Computed values

Pd6SbTe2 in I4mm, at 7.5 GPa by r²SCAN-L => density of states N(E) averaged over approximately E_F ± 0.2 eV 0.560 states/eV per atom
NiRuIrMgC in Pmmm by LDA => density of states N(E) averaged over approximately E_F ± 0.2 eV 0.827 states/eV per atom, G_H 116.5 GPa, aggregate Young's modulus Y (VRH) 301.4 GPa, Poisson's ratio (Voigt–Reuss–Hill average) 0.293, longitudinal sound velocity v_l (polycrystalline) 6.119 km/s, v_t (polycrystal) 3.309 km/s
LaGaAsBi in C222_1 by r²SCAN-L (remark: doubtful) => density of states N(E) averaged over approximately E_F ± 0.2 eV 0.038 states/eV per atom
Ta2MoSe4Te2 in P3m1, +4.5% biaxial strain in the (0001) plane, other dimensions held by LDA => density of states N(E) averaged over approximately E_F ± 0.2 eV 0.679 states/eV per atom
HfZr4Zn in P4/mmm by LDA => density of states N(E) averaged over approximately E_F ± 0.2 eV 1.338 states/eV per atom
In3Pt2 in P-3m1, uniaxial strain ε = -3% along [0001] by vdW-DF-cx => density of states N(E) averaged over approximately E_F ± 0.2 eV 0.251 states/eV per atom, σ (uniaxial, tension positive) -4.576 GPa
Mg2TaO3 in P-3m1 by LDA => density of states N(E) averaged over approximately E_F ± 0.2 eV 0.146 states/eV per atom
MnV5Si2 in P-4m2 by SCAN => density of states N(E) averaged over approximately E_F ± 0.2 eV 0.613 states/eV per atom
Rh3Nb in P6_3/mmc by BEEF-vdW => density of states N(E) averaged over approximately E_F ± 0.2 eV 0.729 states/eV per atom
MnScLi2Se4 in P2/m by MGGAC => density of states N(E) averaged over approximately E_F ± 0.2 eV 0.232 states/eV per atom, spin polarization near the Fermi level 99.94 %, highest spin moment of any atom 4.115 Bohr magnetons
Ta3HfSi2Ge2 in Pm by rev-vdW-DF2 => density of states N(E) averaged over approximately E_F ± 0.2 eV 0.551 states/eV per atom
Cu2W2NbTa3 in Pmm2 by HSE06 => density of states N(E) averaged over approximately E_F ± 0.2 eV 0.742 states/eV per atom